DFT results

* zinc-blende indium arsenide, under biaxial strain of -4.5% in the (001) plane: RPBE strain energy E_s 28.12 meV atom⁻¹, average in-plane stress (σ_xx + σ_yy)/2 (tensile > 0) -3.428 GPa
* HfTi3Si4 in #11, under biaxial strain of +1.5% in the (001) plane: MACE-MPA-0 (machine-learned potential) strain energy E_s 6.692 meV atom⁻¹, average in-plane stress (σ_xx + σ_yy)/2 (tensile > 0) 4.534 GPa
* Sn2P in #141, under biaxial strain of +2.25% in the (001) plane: PET-MAD-S 1.6 (machine-learned potential) strain energy E_s 6.937 meV atom⁻¹, average in-plane stress (σ_xx + σ_yy)/2 (tensile > 0) 2.089 GPa
* InGaS2 in P-6m2, +4.5% biaxial strain in the (0001) plane: LDA strain energy E_s 30.42 meV atom⁻¹, average in-plane stress (σ_xx + σ_yy)/2 (tensile > 0) 4.475 GPa
* Sc2Ge2Te5 in P-3m1, -1% biaxial strain in the (11-20) plane: rev-vdW-DF2 strain energy E_s 1.532 meV atom⁻¹, average in-plane stress (σ_xx + σ_yy)/2 (tensile > 0) -0.826 GPa
* ScGaO3 in R32, +2.4% biaxial strain in the (0001) plane, other dimensions held: r2SCAN strain energy E_s 19.00 meV atom⁻¹, average in-plane stress (σ_xx + σ_yy)/2 (tensile > 0) 11.29 GPa
* GaAl3O6 in #148, +2% [11-20] uniaxial strain: PBE strain energy E_s 3.725 meV atom⁻¹, applied uniaxial stress (σ > 0 for tension) 6.800 GPa
* lead metastannate in #38, under biaxial strain of +2.25% in the (010) plane: PET-MAD-S 1.6 (machine-learned potential) strain energy E_s 10.72 meV atom⁻¹, average in-plane stress (σ_xx + σ_yy)/2 (tensile > 0) 5.277 GPa